compound; case; method; remark; result
amorphous In-Zn oxide (In:Zn = 1:5); "Zn atom (bonded to 4 O; 3.41 Å from the defect) at an O vacancy (charge +2; the missing O was bonded to 1 In and 3 Zn; nearest metals Zn at 2.4 Å, Zn at 2.5 Å, Zn at 2.7 Å, Zn at 3.1 Å and In at 3.1 Å)"; r2SCAN meta-GGA; "such values missed their lab check; a learned potential made the glass; includes a lasting rearrangement of the glass"; "⁶⁷Zn quadrupole coupling constant (C_Q) 15.7 MHz; asymmetry parameter η of the electric field gradient tensor 0.79"
amorphous In-Zn-O with In:Zn = 1:2; "Zn atom (bonded to 5 O; 3.20 Å from the defect) at interstitial H (charge -1; as H on metal; nearest metals Zn at 1.7 Å, Zn at 1.8 Å, In at 2.9 Å, Zn at 3.0 Å and Zn at 3.2 Å)"; r2SCAN meta-GGA; "such values missed their lab check; a learned potential made the glass; usually not the lowest form at this charge"; "⁶⁷Zn quadrupole coupling constant (C_Q) 19.3 MHz; asymmetry parameter η of the electric field gradient tensor 0.22"
amorphous Ga-Zn-O with Ga:Zn = 1:5; Zn atom (bonded to 4 O at 1.91 to 2.16 Å), defect-free, melt-quenched sample 3; HSE06 on r2SCAN geometries; "such values missed their lab check; a learned potential made the glass"; ⁶⁷Zn quadrupole coupling constant (C_Q) 21.6 MHz
amorphous Ga-Zn-O with Ga:Zn = 1:2; "Zn atom (bonded to 4 O; 3.77 Å from the defect) at an O vacancy with one H 4.0 Å away (charge -1; as H on metal; the missing O was bonded to 1 Ga and 2 Zn; the metals nearest to the vacant site are Zn at 1.4 Å, Zn at 1.7 Å, Ga at 2.1 Å, Ga at 3.1 Å and Zn at 3.2 Å)"; r2SCAN meta-GGA; "such values missed their lab check; a learned potential made the glass; metals trap two of the electrons, and in HSE06 such forms are almost never as stable as charge +1"; "⁶⁷Zn quadrupole coupling constant (C_Q) 15.1 MHz; asymmetry parameter η of the electric field gradient tensor 0.77"